Compound  Space group  System  Functional  Remark  Highest optical phonon frequency at Γ [1/cm]
breithauptite (NiSb)  P6$_{3}$/mmc  -  PET-MAD-S 1.6 (machine-learned potential)  without LO-TO splitting  257
ordered In$_{0.5}$Al$_{0.5}$N  Pmn2$_{1}$  -  GGA-PBEsol  without LO-TO splitting  721
Al5As4Sb  Cm  -  MACE-MPA-0 (machine-learned potential)  without LO-TO splitting  335
L12 PdCu$_{3}$  -  -1% biaxial strain parallel to (111)  r²SCAN  without LO-TO splitting  253
WCoAs  P4/nmm  -  PET-OMat-S (machine-learned potential)  without LO-TO splitting  326
Mg2STe  P3m1  -  GGA-PBEsol  without LO-TO splitting  344
Pb2HfTiO6  Pmm2  -  SevenNet-0 (machine-learned potential)  without LO-TO splitting  686
Bi$_{8}$Se$_{9}$  R$\bar{3}$m  -  SevenNet-l3i5+D3(BJ) (machine-learned potential)  without LO-TO splitting  172
MnCo2Ni  Pmma  -  MEAM (force field)  without LO-TO splitting  283
Pb4SSe3  P4/mmm  -4.5% uniaxial strain along [001]  GFN1-xTB (tight binding)  without LO-TO splitting  288
ScAl$_{3}$C$_{3}$  P6$_{3}$/mmc  +0.75% biaxial strain parallel to (0001)  r²SCAN  without LO-TO splitting  846
Cd$_{2}$HgS$_{2}$Se  P3m1  +0.8% biaxial strain parallel to (0001)  Stillinger-Weber (force field)  without LO-TO splitting  366